Ag5Cu, (010) film, about 8 Å thick ({11-20} on the underlying hexagonal axes), with Au for the outermost Ag by r2SCAN => calculated electronic band gap 0.0 eV
plumboselite (Pb3SeO5) (space group Cmc21, no. 36), 2D form, 1 layer thick by HSE06 => calculated electronic band gap 4.1 eV
MgCdSSe (space group P3m1, no. 156) by HSE06 => calculated electronic band gap 2.7 eV
Th2S2SeH2 (space group R-3m, no. 166), 2D form, 3-layer by HSEsol => calculated electronic band gap 3.5 eV
ordered Zr0.5Ti0.5Te2 (space group P2/m, no. 10) by LDA => calculated electronic band gap 0.0 eV
Ba2CrO3F (space group P4/nmm), (100) surface, 9.8 Å film by r2SCAN => calculated electronic band gap 1.1 eV
SrAuAs (space group P63/mmc, no. 194) by PBEsol => calculated electronic band gap 0.0 eV
Na4Ag2SbBi (space group Amm2, no. 38) by HSEsol => calculated electronic band gap 0.9 eV
NiGeO3 (space group R-3, no. 148), (11-20) surface, 7.4 Å slab by PBEsol+DMFT => calculated electronic band gap 3.6 eV
Ba2AuCu (space group Amm2, no. 38), (010) surface, 4.5 Å slab by PBEsol => calculated electronic band gap 0.0 eV
V2CoPd (space group P4/mmm, no. 123), (110) surface, 5.5 Å slab by HSE12s => calculated electronic band gap 0.0 eV
V4AuSiC2 (space group P-6m2, no. 187), (11-20) surface, 5.8 Å slab by HSE06 => calculated electronic band gap 0.0 eV